Within PBEsol, diffusion of the Ti self-interstitial along the (101) twin boundary in C54 TiSi2 (axis convention a < b < c (shortest to longest)) (remark: not checked against measurements) is found to have an energy of the defect at the boundary minus that of the same defect in bulk TiSi2 of 0.02 eV.
diffusion of the Si self-interstitial along the metastable form of the coincidence interface of C54 TiSi2(001) with N-terminated wurtzite AlN(000-1) (surface unit cell ratio 4:9, rotation angle 0.1°, AlN strain 2.5% and 1.9%, axis convention a < b < c) was studied in r2SCAN (remark: this method missed its lab check; an idealized interface; the defect's lowest form includes an antisite, and might come apart; the clean interface may be only metastable), where its energy of the defect at the boundary minus that of the same defect in bulk TiSi2 equals -2.14 eV.
Within r2SCAN, diffusion of the Si vacancy along the coherent interface of C54 TiSi2(001) with O-terminated α-quartz SiO2(0001) (surface unit cell ratio 1:1, rotation angle 0.1°, SiO2 strain -2.9% and -3.4%, axis convention a < b < c) (remark: this method missed its lab check; an idealized interface) is found to have an energy of the defect at the boundary minus that of the same defect in bulk TiSi2 of -2.41 eV.
Within RPBE, diffusion of the Si vacancy along the coincidence interface of C54 TiSi2(001) with Ti-terminated TiN(111) (surface unit cell ratio 7:19, rotation angle 4.2°, TiN strain -3.1% and -3.6%, axis convention a < b < c) (remark: the same calculation in r2SCAN missed its lab check; an idealized interface; the host has moments that may be an artifact; not relaxed in its magnetic state; the interface was relaxed in a higher electronic state) is found to have an energy of the defect at the boundary minus that of the same defect in bulk TiSi2 of -1.60 eV.